Calculated properties

r2SCAN meta-GGA predicts that the (102) surface of Ta2WSn (space group P42/mmc) has a WF of 4.4 eV.